- otherwise clean silicon (001) surface with 2×1 periodicity and a single tin atom immediately below the reaction site, reaction H* + H* → H2(g) (recombinative desorption) at the two atoms of one dimer (Si-H and Si-H), lateral cell area of 2.36 nm²: HSE06-D3(BJ)//r2SCAN+rVV10 (remark: not checked against measurements) E<sub>rxn</sub> to fully separated products 2.01 eV, reaction energy with products still adsorbed 1.92 eV, energy cost of desorbing the gaseous product from the surface 0.09 eV
- H-capped germanium (100)-(2×1) surface, one H on each atom of the dimers, reaction Ge-H* + SiH4 → Ge-SiH3* + H2, slab cell with a surface area of 1.28 nm²: rev-vdW-DF2//r2SCAN+rVV10 (remark: not checked against measurements; other bonds change too) ΔE<sub>r</sub> for forming the adsorbed products from the non-interacting reactants -0.36 eV, ΔE<sub>rxn</sub> (separated reactants → separated products) -0.33 eV, reaction energy for desorption of the gaseous product 0.03 eV
- amorphous SiO<sub>2</sub> surface bearing 4.1 OH groups per nm², reaction OH* + PhSH → SPh* + H2O (PhSH = benzenethiol), slab cell with a surface area of 1.45 nm²: r2SCAN+rVV10 (remark: not checked against measurements; one patch of a glass that a learned potential made; the slab has a lower form) ΔE<sub>r</sub> for forming the adsorbed products from the non-interacting reactants -0.06 eV, ΔE<sub>rxn</sub> (separated reactants → separated products) 0.26 eV, reaction energy for desorption of the gaseous product 0.32 eV
- CH<sub>3</sub>N(C)CH<sub>2</sub>* + O* -> CH<sub>3</sub>N(C)CH* + OH* on Ru (0001): RPBE//rev-vdW-DF2 (remark: not checked against measurements) reaction energy with each species adsorbed separately 0.73 eV
- Mo(110) with 3.6×10¹⁴ Br/cm² on its terrace, etch step *MoBr3 + *Br → MoBr4(g) (the Mo is an adatom, and takes Br from the terrace), A = 1.12 nm² per surface cell: rev-vdW-DF2//r2SCAN+rVV10 (remark: not checked against measurements; the initial surface has a lower form) ΔE<sub>rxn</sub> (to adsorbed products) -0.12 eV
- surface reaction SiH<sub>3</sub>OC(CH<sub>3</sub>)(CHC(CH<sub>3</sub>)(O))_ads → acac_ads + SiH<sub>3</sub>_ads on Cu(111), acac: acetylacetonate: RPBE//rev-vdW-DF2 (remark: not checked against measurements; a lower, chelated state may have been missed) reaction energy with each species adsorbed separately -0.05 eV
- TiBr(a) → Ti(a) + Br(a) on the Si-terminated (111) face of the C54 polymorph of TiSi<sub>2</sub>: RPBE//rev-vdW-DF2 (remark: this method puts whole depositions too far uphill) reaction energy with each species adsorbed separately 1.14 eV
- amorphous HfO<sub>2</sub> surface bearing 6.7 OH groups per nm², reaction O-H* + Hf(OtBu)4 → O-Hf(OtBu)3* + tBuOH (Hf(OtBu)4 = tetrakis(tert-butoxo)hafnium) at a full inhibitor layer of butanethiol (bound by BuSH + OH* → C4H9S* + H2O; 3.3 per nm²), less one molecule per cell,, slab cell with a surface area of 1.19 nm²: HSE06-D3(BJ)//r2SCAN+rVV10 (remark: not checked against measurements; one patch of a glass that a learned potential made) ΔE<sub>r</sub> for forming the adsorbed products from the non-interacting reactants -1.00 eV
- *AlI<sub>2</sub> → *AlI + *I on the Al/Ir-terminated IrAl(110) facet: optB88-vdW//rev-vdW-DF2 (remark: this method puts whole depositions too far uphill) reaction energy with each species adsorbed separately -0.43 eV
- clean W(110) surface, reaction HfCp(NMe2)3 → C11H22HfN3* + H* (by C-H scission; HfCp(NMe2)3 = (cyclopentadienyl)tris(dimethylamido)hafnium) at a full inhibitor layer of trimethoxy(phenyl)silane (bound by SiPh(OMe)3 → SiC9H13O3* + ½ H2; 1.3 per nm²), less one molecule per cell,, slab cell with a surface area of 1.48 nm²: rev-vdW-DF2//r2SCAN+rVV10 (remark: not checked against measurements; a spectator ligand has slipped on or left its metal) ΔE<sub>r</sub> for forming the adsorbed products from the non-interacting reactants -2.07 eV
- H-terminated Si(111) with one H per top-layer Si atom, etch step (*Si)3SiF + F2(g) → (*Si)2SiF2 + *SiF (F2 breaking the Si-Si back bond), A = 1.15 nm² per surface cell: rev-vdW-DF2//r2SCAN+rVV10 (remark: not checked against measurements) reaction energy referenced to the separated reactants -6.51 eV
- decomposition of surface-bound Al(CH<sub>3</sub>)<sub>2</sub>I to surface-bound Al(CH<sub>3</sub>)I and CH<sub>3</sub> on aluminum-terminated Al<sub>3</sub>Ta(110): r2SCAN+rVV10//rev-vdW-DF2 (remark: this method puts whole depositions too far uphill) reaction energy with each species adsorbed separately 0.34 eV
- β-Mo<sub>2</sub>N(001) surface reaction MoO(NH<sub>2</sub>)Cl<sub>4</sub>(ad) + H(ad) → MoO(NH<sub>2</sub>)Cl<sub>3</sub>(ad) + HCl(ad) (Mo/N termination): rev-vdW-DF2 (remark: this method puts whole depositions too far uphill) reaction energy with each species adsorbed separately -0.58 eV
- the reaction Al(CH3)2Cl* → Al(CH3)2* + Cl* on Al-terminated θ-CuAl2(001) precovered with 15.7 Al per nm², 1.46 nm² cell: rev-vdW-DF2 (remark: this method puts whole depositions too far uphill; the surface itself rearranges) reaction energy with each species adsorbed separately 0.11 eV
- Si(001)-2x1:H, reaction Cl(g) + H* → HCl(g) (abstraction by a radical) at a surface Si atom, lateral cell area of 2.36 nm²: HSE06-D3(BJ)//r2SCAN+rVV10 with a ωB97M-V cluster correction (remark: not checked against measurements; the path is probably at a poor site) ΔE<sub>rxn</sub> from the separated reactants to the separated products -0.99 eV, product-complex energy relative to the separated reactants (products adsorbed, not yet desorbed) -1.16 eV, energy cost of desorbing the gaseous product from the surface 0.17 eV
- reaction SiH2Br* → SiHBr* + H* on Si-terminated ZrSi2(021) (axes c < a < b): rev-vdW-DF2 (remark: not checked against measurements) reaction energy with each species adsorbed separately -0.31 eV